{"formula": "TiSi2", "sg": "Fddd", "case": "S trapped at a vacancy of Si, S next to 5 Ti and 7 Si, including the vacancy's formation, S taken from S2 gas, removed Si referred to the pure element", "xc": "r²SCAN", "remark": "not checked against measurements", "solution energy (without zero-point energy) [eV]": -0.84, "solution energy (with zero-point energy) [eV]": -0.82}
{"formula": "rutile-type TiO₂(110) fluorinated to 5.2 terminal F and 5.2 bridging F per square nanometer", "case": "etch step *TiF + *O + HF(g) + HF(g) → *TiF-F + *O-H + HF(g) (HF splitting its H-F bond over TiF and O, with a second HF as the proton's relay), in-plane supercell area: 1.15 nm2", "xc": "r2SCAN+rVV10", "remark": "sensitive to the slab's thickness; the surface is metastable, as it has a lower form", "length of the new Ti-F bond in the product [Å]": 1.79, "length of the new O-H bond in the product [Å]": 0.98}
{"formula": "Ge DB backed by three O atoms near the Ge(001)/GeO₂ interface", "case": "3.7 Å into the amorphous GeO2 from interface 2, total charge 0, reaction: Ge-H + H2O → Ge-OH + H2", "xc": "RPBE + transition-state theory with a kT/h prefactor", "remark": "one path at one site in one model; the products have a lower arrangement; not checked against measurements", "log10 of the zero-point-corrected reverse rate per second (at 125 °C)": -8.3, "log10 of the zero-point-corrected reverse rate per second (at 400 °C)": 0.6}
{"formula": "CuAu-I GaAlAs₂", "case": "lithium on the aluminum site, chemically ordered alloy", "xc": "r2SCAN with HSE06 band edges", "remark": "a further charge may be stable", "highest stable charge [e]": 0.00, "lowest stable charge [e]": -2}
{"formula": "the reaction Al(C2H5)(Cp)* → Al(Cp)* + C2H5* on Al/Ir-terminated IrAl(110)", "xc": "optB88-vdW//rev-vdW-DF2", "remark": "this method puts whole depositions too far uphill", "reaction energy (each species adsorbed separately) [eV]": 0.26}
{"formula": "an O vacancy near the interface of SiO2 on Si3N4", "case": "0.4 Å into the amorphous SiO2 from interface 1, at a site bonded to 2 Si", "xc": "HISS", "remark": "one site in one model; the carrier is trapped on other atoms nearby; the same calculation in HSE06 missed its lab check", "transition level above valence band of amorphous Si3N4 (0/-1) [eV]": 3.80, "transition level above valence band of amorphous Si3N4 (-1/-2) [eV]": 4.50}
{"formula": "gaseous MnS⁺", "case": "quintet, cation of: manganese monosulfide", "xc": "PBE0-D3(BJ)//ωB97X-D3(BJ)", "electronic energy of the septet relative to the quintet [eV]": 0.31}
{"formula": "gas-phase reaction WCl₆ + CH₃OH → W(CH₃O)Cl₅ + HCl", "xc": "r2SCAN-D4//ωB97X-D3(BJ)", "remark": "the same calculation in ωB97M-V missed its lab check on transition metals' reaction enthalpies", "reaction enthalpy at 298 K [kJ/mol]": -59.7}
{"formula": "amorphous fluorinated silicon oxide (SiOF) with 7 at.% fluorine (simulation cell Si₃₆F₈O₆₈)", "case": "one triplet O2 molecule, single-cell bottleneck, center-to-nearest-atom distance 2.51 Å in the pristine glass, closest approach 2.64 Å between O and F", "xc": "rev-vdW-DF2 on r2SCAN+rVV10 geometries", "remark": "not checked against measurements; the glass is a bond-switching model; the search can miss sites where the gas takes an electron or reacts", "barrier to permeation (highest point of the easiest path through the glass, relative to the free gas) [eV]": 0.16, "barrier to diffusion (highest point of the easiest path through the glass, relative to the lowest site) [eV]": 0.38}
{"formula": "amorphous SiO2 with 4.1 OH per nm²", "case": "intact adsorbed trimethyl(pyrrolidino)silane, coverage 0.69 per nm²", "xc": "r2SCAN on r2SCAN+rVV10 geometries", "remark": "one small patch, and a learned potential made the glass; the surface is metastable, as it has a lower form; at best metastable, as a reacted form is lower", "shift of the vacuum level by the adsorbate (relative to the adsorbate-free surface) [eV]": -0.54}
{"formula": "fluorinated m-HfO₂(001), with 7.6 bridging F per nm², after adsorbing 1.9 HF per nm²", "case": "in-plane supercell area: 1.05 nm2", "xc": "r2SCAN+rVV10", "remark": "the starting surface has a lower form", "mean Bader charge (added H bonded to 1 O) [e]": 0.66, "mean H-O bond length (added H bonded to 1 O) [Å]": 0.972}
{"formula": "missing N atom near the interface of a Si₃N₄ film on Si(001)", "case": "2.4 Å from interface 1 in a-Si₃N₄, coordinated by 3 Si", "xc": "HSE06", "remark": "one site in one model; includes a wider rearrangement of the stack; not converged with the cell's size; this method missed its lab check; includes rebonding", "mass-weighted displacement ΔQ between the charge states (+1/-1) [amu^½ Å]": 23.7}